First-principles data

gas-phase reaction Zn(NiPr2)2 → Zn(NiPr2) + NiPr2 by PBE0-D3(BJ) (remark: not checked against measurements) → bond-breaking enthalpy at 298 K 294.9 kJ mol⁻¹, entropy of reaction at 298 K and 1 bar 211 J/(mol K)
gas-phase reaction LaCl3(NH3) → LaCl3 + NH3 by r²SCAN-D4//PBE0-D3(BJ) (remark: not checked against measurements) → bond-breaking enthalpy at 298 K 113.0 kJ mol⁻¹
gas-phase reaction TiEt(OMe)3 → Ti(OMe)3 + Et by CCSD(T)//PBE0-D3(BJ) → bond-breaking enthalpy at 298 K 229.2 kJ mol⁻¹
the gas-phase reaction TiF(OH)3 → Ti(OH)3 + F by CCSD(T)//PBE0-D3(BJ) → bond-breaking enthalpy at 298 K 560.3 kJ mol⁻¹
gas-phase reaction Ge(OMe)2 → Ge(OMe) + OMe by r²SCAN-D4//PBE0-D3(BJ) (remark: not checked against measurements) → bond-breaking enthalpy at 298 K 367.2 kJ mol⁻¹
gas-phase reaction AlMe → Al + Me by ωB97M(2)//PBE0-D3(BJ) (remark: not checked against measurements) → bond-breaking enthalpy at 298 K 304.6 kJ mol⁻¹
gas-phase reaction Si(hmds)(OMe)3 → Si(OMe)3 + hmds, hmds: bis(trimethylsilyl)amido by r²SCAN-D4//PBE0-D3(BJ) (remark: not checked against measurements) → bond-breaking enthalpy at 298 K 468.5 kJ mol⁻¹
gas-phase reaction WF5(NiPr2) → WF5 + NiPr2 by CCSD(T)//PBE0-D3(BJ) (remark: not checked against measurements) → bond-breaking enthalpy at 298 K 311.0 kJ mol⁻¹
gas-phase reaction MnCp(CO)2(py) → MnCp(CO)(py) + CO, py: pyridine by ωB97M(2)//PBE0-D3(BJ) (remark: this method missed its lab check; far from the other functionals; a ground state's spin is unsure) → bond-breaking enthalpy at 298 K 267.3 kJ mol⁻¹
gas-phase reaction Ge(nPr)4 → Ge(nPr)3 + nPr by r²SCAN-D4//PBE0-D3(BJ) → bond-breaking enthalpy at 298 K 293.8 kJ mol⁻¹
gas-phase reaction CuCl(NH3) → CuCl + NH3 by CCSD(T)//PBE0-D3(BJ) → bond-breaking enthalpy at 298 K 188.6 kJ mol⁻¹
gas-phase reaction GaCl2(OtBu) → GaCl(OtBu) + Cl by CCSD(T)//PBE0-D3(BJ) (remark: not checked against measurements) → bond-breaking enthalpy at 298 K 410.7 kJ mol⁻¹
gas-phase reaction Bi(NCO)3 → Bi(NCO)2 + NCO by r²SCAN-D4//PBE0-D3(BJ) (remark: not checked against measurements) → bond-breaking enthalpy at 298 K 287.4 kJ mol⁻¹
gas-phase reaction NiCl2(PMe3)2 → NiCl2(PMe3) + PMe3 by PBE0-D3(BJ) (remark: this method missed its lab check; a ground state's spin is unsure) → bond-breaking enthalpy at 298 K 131.7 kJ mol⁻¹, entropy of reaction at 298 K and 1 bar 214 J/(mol K)
gas-phase reaction InMe2(OiPr) → InMe2 + OiPr by r²SCAN-D4//PBE0-D3(BJ) (remark: not checked against measurements) → bond-breaking enthalpy at 298 K 317.2 kJ mol⁻¹
the gas-phase reaction Ni(CO)3(NMe3) → Ni(CO)3 + NMe3 by ωB97M(2)//PBE0-D3(BJ) (remark: this method missed its lab check) → bond-breaking enthalpy at 298 K 120.4 kJ mol⁻¹
the gas-phase reaction SiMe3(OMe) → SiMe3 + OMe by PBE0-D3(BJ) (remark: not checked against measurements) → bond-breaking enthalpy at 298 K 458.9 kJ mol⁻¹, entropy of reaction at 298 K and 1 bar 165 J/(mol K)
gas-phase reaction GaCl2(OH) → GaCl(OH) + Cl by r²SCAN-D4//PBE0-D3(BJ) (remark: not checked against measurements) → bond-breaking enthalpy at 298 K 402.5 kJ mol⁻¹
gas-phase reaction SbCl2(OtBu) → SbCl2 + OtBu by PBE0-D3(BJ) (remark: not checked against measurements) → bond-breaking enthalpy at 298 K 289.0 kJ mol⁻¹, entropy of reaction at 298 K and 1 bar 184 J/(mol K)
gas-phase reaction Hf(MeCp)(OH)3 → Hf(MeCp)(OH)2 + OH by ωB97M(2)//PBE0-D3(BJ) (remark: not checked against measurements) → bond-breaking enthalpy at 298 K 518.0 kJ mol⁻¹
the gas-phase reaction AlCpMe2 → AlMe2 + Cp by ωB97M(2)//PBE0-D3(BJ) (remark: not checked against measurements) → bond-breaking enthalpy at 298 K 342.9 kJ mol⁻¹
gas-phase reaction AlBr2 → AlBr + Br by ωB97M-V//PBE0-D3(BJ) (remark: not checked against measurements) → bond-breaking enthalpy at 298 K 207.6 kJ mol⁻¹, ΔG (298 K, 1 bar) 177 kJ mol⁻¹, ΔG (500 K, 1 bar) 155 kJ mol⁻¹, ΔG (700 K, 1 bar) 134 kJ mol⁻¹
gas-phase reaction SiF(NMe2)3 → Si(NMe2)3 + F by CCSD(T)//PBE0-D3(BJ) → bond-breaking enthalpy at 298 K 681.4 kJ mol⁻¹
gas-phase reaction Mo(O)Et4 → Mo(O)Et3 + Et by PBE0-D3(BJ) → bond-breaking enthalpy at 298 K 127.4 kJ mol⁻¹, entropy of reaction at 298 K and 1 bar 229 J/(mol K)
gas-phase reaction TaCpCl4 → TaCpCl3 + Cl by ωB97M(2)//PBE0-D3(BJ) → bond-breaking enthalpy at 298 K 326.8 kJ mol⁻¹
gas-phase reaction ScFCl2 → ScCl2 + F by PBE0-D3(BJ) (remark: not checked against measurements) → bond-breaking enthalpy at 298 K 635.2 kJ mol⁻¹, entropy of reaction at 298 K and 1 bar 130 J/(mol K)
gas-phase reaction Ge(NMe2)(OiPr)3 → Ge(NMe2)(OiPr)2 + OiPr by PBE0-D3(BJ) (remark: not checked against measurements) → bond-breaking enthalpy at 298 K 360.0 kJ mol⁻¹, entropy of reaction at 298 K and 1 bar 205 J/(mol K)
the gas-phase reaction Ir(EtCp)(CO)2 → Ir(EtCp)(CO) + CO by CCSD(T)//PBE0-D3(BJ) (remark: not checked against measurements; a ground state's spin is unsure) → bond-breaking enthalpy at 298 K 282.3 kJ mol⁻¹
gas-phase reaction InH3(C2H4) → InH3 + C2H4 by ωB97M(2)//PBE0-D3(BJ) (remark: this method missed its lab check) → bond-breaking enthalpy at 298 K 33.7 kJ mol⁻¹
gas-phase reaction SeHCl → SeH + Cl by ωB97M(2)//PBE0-D3(BJ) → bond-breaking enthalpy at 298 K 247.1 kJ mol⁻¹
gas-phase reaction HfMe → Hf + Me by r²SCAN-D4//PBE0-D3(BJ) (remark: not checked against measurements; spin-orbit coupling is treated only roughly) → bond-breaking enthalpy at 298 K 259.1 kJ mol⁻¹
the gas-phase reaction AlEt3(NH3) → AlEt3 + NH3 by ωB97M-V//PBE0-D3(BJ) in PySCF (remark: this method missed its lab check) → bond-breaking enthalpy at 298 K 99.0 kJ mol⁻¹